DFT results

Formula & Space group & Case & Functional & Remark & Activation energy for vacancy-mediated diffusion at equilibrium, referenced to the most stable site [eV] \\
\hline
W (tungsten) & Im$\bar{3}$m & Be impurity & PBEsol on r²SCAN geometries & the same calculation in r2SCAN missed its lab check on differences between solutes & 5.14 \\